At the PBEsol ΔSCF on HSE06 geometries level, a Hf atom (bonded to 4 O at 1.95 to 2.24 Å and 1 Hf at 3.16 Å; 1.7 Å from the defect's centre; 1.0 Å into the monoclinic HfO2 from the interface) at an O vacancy (charge -1; spin moment 1 μB; 0.8 Å into the monoclinic HfO2 from the interface) in a stack of monoclinic HfO2(001) on amorphous SiO2 (remark: atoms' shifts narrowly missed their lab check; one small model of the interface; includes a move of the unpaired electrons, which photoemission may not show; the frozen core made Hf's shifts 21% too large in test molecules) shows a final-state contribution to the Hf 4f core-level shift relative to the average line inside defect-free monoclinic HfO2 of -0.51 eV.